{"compound": "polar orthorhombic (Pca21) Hf₀.₅Zr₀.₅O₂ with Ge on 6.25% of the cation sites", "system": "(111) film, 0% biaxial strain, Hf₁₅Zr₁₅Ge₂O₆₄ SQS cell, single domain, axis 1 = long axis, axis 3 ∥ P (fluorite reference)", "method": "r²SCAN", "remark": "not checked against measurements", "second-order elastic constant C11 [GPa]": 276, "second-order elastic constant C22 [GPa]": 381, "second-order elastic constant C33 [GPa]": 385, "second-order elastic constant C23 [GPa]": 132, "second-order elastic constant C13 [GPa]": 79, "second-order elastic constant C12 [GPa]": 109}
{"compound": "Ge(100) 2×1 with both atoms of every dimer bearing one Cl", "system": "etch step Cl2(g) → Cl (on its neighbour Ge) + Cl (on the site's own Ge), with the surface's Ge-Ge (the named bond) parted (the first reaction of Cl2 near the Ge-Ge back bond of (*Ge)2GeCl2; once the site has reacted with 1 Cl2), 1.28 nm² surface cell", "method": "transition-state theory on RPBE//r2SCAN+rVV10", "remark": "r2SCAN+rVV10 missed its lab check on barriers; another bond may react more easily; includes the strain of a crowded layer", "log10 of the rate in s⁻¹ at which a free site reacts over the barrier with the gas at 1 Torr, 25 °C": -14.9, "log10 of the rate in s⁻¹ at which a free site reacts over the barrier with the gas at 1 Torr, 250 °C": -7.3, "log10 of the rate in s⁻¹ at which a free site reacts over the barrier with the gas at 1 Torr, 600 °C": -3.2}
{"compound": "theta-TaN", "space_group": "P-6m2", "system": "Zn migration by the vacancy mechanism, path: the lowest for long-range travel within one plane, on Ta's site, paired with a vacancy of Ta", "method": "RPBE", "remark": "not checked against measurements", "migration barrier [eV]": 2.83, "pressure derivative of the migration barrier, dE_m/dP [Å3]": 3.3, "dE_m/dε for in-plane biaxial strain, (001) plane (ε > 0 in tension) [meV/%]": -178, "(∂E_m/∂ε)_min over orientations, uniaxial stress along [100], tension positive [meV/%]": -93, "max. dE_m/dε over orientations (uniaxial stress ∥ [100], tensile ε > 0) [meV/%]": -2}
{"compound": "the aqueous cleavage of the Ge-O bond of GeF3-OGe(OH)3 (a cluster model of GeO2) by H3PO4", "system": "3 further explicit waters, etchant at 1 mol/L, associative path", "method": "LC-ωPBE-D3(BJ)/SMD//B3LYP-D4", "remark": "this method missed its lab check; no saddle was found, so a constrained structure stands in for it; in ωB97M-V/SMD it lies below a neighboring minimum, so is no barrier from that side", "G_rel of the Ge–O bond-forming, H-transfer transition state TS1 (25 °C, zero at separated reactants) [kJ/mol]": 16.2}
{"compound": "Nb₅Si₃", "space_group": "I4/mcm, #140", "method": "rev-vdW-DF2", "nearest-neighbour Nb-Nb distance [Å]": 2.858, "minimum Nb-Si distance [Å]": 2.585, "nearest-neighbour Si-Si distance [Å]": 2.412}
{"compound": "TiCl₄ adsorbed on TiN(111) with a full monolayer of NH at the next N lattice sites", "system": "1.08 intact molecules per nm²", "method": "r2SCAN+rVV10", "remark": "an idealized termination", "deformation energy of the substrate [eV]": 0.05, "deformation energy of the adsorbate [eV]": 0.21, "E_int between the deformed adsorbate and surface [eV]": -1.40, "dispersion component of the adsorption energy from the nonlocal correlation functional [eV]": -0.34, "adsorption ΔZPE [eV]": -0.01, "highest harmonic ν̃ of the adsorbate [cm^-1]": 478}
{"compound": "pristine (001) facet of monoclinic-phase WO₃", "system": "ordered monolayer of the sulfonic acid C10H5F17O3S (R-SO3H → RSO3* + H*, R = 1H,1H,2H,2H-perfluorodecyl, H* on a surface anion)", "method": "r2SCAN+rVV10 on rev-vdW-DF2 geometries", "remark": "this kind of calculation missed its lab check; at one density or more, protons moved, so the layer isn't quite the equation's product", "coverage Γ with the lowest energy per adsorbed molecule (1.84 or 3.69) [molecules/nm²]": 3.69}
{"compound": "wurtzite AlN", "space_group": "P63mc", "system": "Ge on Al's site next to a vacancy of N, charge +2", "method": "r²SCAN", "remark": "such values missed their lab check", "initial-state N 1s BE shift vs. pristine bulk (one atom at 2.4 Å from the defect center, lower-valued of 2 distinct environments there) [eV]": 1.54, "average initial-state N 1s core-level shift (CLS, binding-energy scale) from pristine bulk for 2 atoms in the shell 2.4 Å from the defect center, higher in value of the shell's 2 environments [eV]": 1.63, "initial-state N 1s core-level binding energy shift relative to the pristine crystal for an atom 3.0 Å from the defect center [eV]": 1.11, "mean initial-state N 1s binding energy shift of 3 atoms at 3.2 Å from the defect centre, relative to the pristine crystal [eV]": 1.11, "mean initial-state N 1s binding energy shift of 2 atoms at 3.6 Å from the defect centre, relative to the pristine crystal [eV]": 1.14, "mean initial-state N 1s binding energy shift of 2 atoms at 3.8 Å from the defect centre, relative to the pristine crystal [eV]": 1.12}
{"compound": "gaseous Hf(OEt)2⁺", "system": "doublet, cation of: diethoxohafnium", "method": "ωB97X-D3(BJ)", "Hirshfeld atomic charge of Hf [e]": 1.04, "Hirshfeld charge on each ethoxo ligand [e]": -0.02, "Hirshfeld spin population ρ_spin(Hf)": 0.97, "Hirshfeld spin population on each ethoxo ligand": 0.01}
{"compound": "iridium thermal ALD on the Ir(111) surface by alternating IrH(PF₃)₄ and O₃ pulses", "system": "doses: 10 Pa for 2 s then 100 Pa for 10 s, with 5 s purges", "method": "a mean-field microkinetic model on r2SCAN+rVV10//rev-vdW-DF2 (worse than guessing on published processes)", "remark": "this model missed its lab check; saturation is unsure, as dense layers rebuild the surface; the window has gaps", "ALD window start temperature (temperature scan 50 to 400 °C) [°C]": 50}
{"compound": "W (110), bare", "system": "reaction HfCp(NMe2)3 → C11H22HfN3* + H* (by C-H scission; HfCp(NMe2)3 = (cyclopentadienyl)tris(dimethylamido)hafnium) at a full inhibitor layer of pyridine (bound by pyridine → C5H4N* + ½ H2; 4.7 per nm²), 1.48 nm² supercell", "method": "rev-vdW-DF2//r2SCAN+rVV10", "remark": "not checked against measurements", "ΔE_TS (vs. separated reactants) [eV]": 2.45, "surface reaction barrier starting from the adsorbed state [eV]": 3.05, "change in transition-state energy on inhibition, inhibited minus uninhibited, most favourable site on each surface [eV]": 5.12}
{"compound": "monoclinic ZrO₂", "space_group": "P2₁/c, #14", "system": "chromium atom occupying a zirconium lattice site, spin state with total moment 1 μB for defect charge +1 and 2 μB for defect charge 0", "method": "r²SCAN", "remark": "this method missed its lab check", "donor level (0/1+) above E_v [eV]": 0.65, "donor level (0/1+) below E_c [eV]": 3.51}